crystal & symmetry & case & theory & result \\
\hline
Sb$_8$Te$_3$ & C2/m, monoclinic & S$_{Te}$ defect (6-fold site), 1/9 substitution & r2SCAN+D3(BJ) & lattice constant a 7.422 Å; cell length b 4.289 Å; lattice parameter c 21.63 Å; ⟨d$_{NN}$⟩ (dopant site, 6-fold coordination) 3.020 Å; relative change in mean atomic volume -1.008 % \\
Sr$_2$YAg$_2$ & P4/mbm, tetragonal & - & r2SCAN meta-GGA & lattice constant a 8.175 Å; lattice parameter c 4.706 Å \\